DFT results

According to r²SCAN, Ag2FeSiS4 (Fmm2, #42) has a vt (polycrystal) of 2.157 km/s and an elastic Debye temperature θD of 263.4 K.
At the EAM (force field) level, AgAu2Cu5 (Cmmm, #65) shows a vt (polycrystal) of 1.376 km/s and an elastic Debye temperature θD of 192.7 K.
At the GGA-PBEsol level, YCoSi (P4/nmm) shows a vt (polycrystal) of 3.065 km/s and an elastic Debye temperature θD of 396.2 K.
According to GGA-PBEsol, Cd5MgS4Se2 (Pmm2, #25) has a vt (polycrystal) of 1.879 km/s and an elastic Debye temperature θD of 214.3 K.
According to GGA-PBEsol, K2PbI4 (C2/m, #12) has a vt (polycrystal) of 1.193 km/s and an elastic Debye temperature θD of 113.4 K.
According to PET-OMat-S (machine-learned potential), Ba2GaSi5In2 (Amm2, #38) has a vt (polycrystal) of 2.052 km/s and an elastic Debye temperature θD of 237.1 K.
According to PET-OMAD-S+D3(BJ) (machine-learned potential), Ag2Zn2AlGaTe6 (P1, #1) has a vt (polycrystal) of 1.785 km/s and an elastic Debye temperature θD of 195.8 K.
At the SevenNet-l3i5 (machine-learned potential) level, Ta7NbMo4 (I4/mmm, #139) shows a vt (polycrystal) of 1.530 km/s and an elastic Debye temperature θD of 199.8 K.
According to r²SCAN, BaMnSb (P4/nmm, #129) (remark: not the ground state) has a vt (polycrystal) of 1.859 km/s and an elastic Debye temperature θD of 198.1 K.
According to SevenNet-0 (machine-learned potential), Sr3Ca3CoCu2Al3 (Cm, #8) has a vt (polycrystal) of 1.654 km/s and an elastic Debye temperature θD of 176.3 K.
According to PET-OMAD-S (machine-learned potential), CaAg4Au (R3m, #160) has a vt (polycrystal) of 1.793 km/s and an elastic Debye temperature θD of 224.1 K.
According to GGA-PBEsol, AgInGa4Te3SSe4 (Cm, #8) has a vt (polycrystal) of 1.744 km/s and an elastic Debye temperature θD of 194.1 K.
According to r²SCAN, Sc2AlN3 (Pmmn) has a vt (polycrystal) of 6.172 km/s and an elastic Debye temperature θD of 929.8 K.
At the PET-MAD-S 1.6 (machine-learned potential) level, Y3Sc2InN6 (P2/m, #10) shows a vt (polycrystal) of 4.422 km/s and an elastic Debye temperature θD of 613.9 K.
According to r²SCAN, EuMoCoP2 (I-4m2, #119) (remark: doubtful: it relaxed to a cell whose proportions differ from the given one's by over 8%) has a vt (polycrystal) of 2.078 km/s and an elastic Debye temperature θD of 267.5 K.
According to GGA-PBEsol, HgZn3Se3Te (Pmm2, #25) has a vt (polycrystal) of 1.913 km/s and an elastic Debye temperature θD of 217.6 K.
At the MACE-MPA-0 (machine-learned potential) level, Ba4SeS2Te (Pmmm) shows a vt (polycrystal) of 2.253 km/s and an elastic Debye temperature θD of 223.1 K.
At the GGA-PBEsol level, Ba4SSe3 (Pmmm) shows a vt (polycrystal) of 2.179 km/s and an elastic Debye temperature θD of 222.0 K.
At the SevenNet-l3i5 (machine-learned potential) level, MgCd4ZnO6 (Pm, #6) shows a vt (polycrystal) of 1.977 km/s and an elastic Debye temperature θD of 250.4 K.
According to MACE-MPA-0 (machine-learned potential), Ba6AlGaO10 (I-42m, #121) has a vt (polycrystal) of 1.855 km/s and an elastic Debye temperature θD of 237.8 K.
According to SevenNet-0 (machine-learned potential), Al3Ga5Si4O20 (P1, #1) has a vt (polycrystal) of 3.912 km/s and an elastic Debye temperature θD of 568.0 K.
According to GGA-PBEsol, CdZn3TeSSe2 (Amm2, #38) has a vt (polycrystal) of 2.045 km/s and an elastic Debye temperature θD of 235.6 K.
According to Hartree-Fock, K2Li4BiAs (Pmm2, #25) has a vt (polycrystal) of 1.929 km/s and an elastic Debye temperature θD of 208.2 K.
At the GGA-PBEsol level, Ag3Au3O4 (R-3m, #166) shows a vt (polycrystal) of 1.081 km/s and an elastic Debye temperature θD of 144.7 K.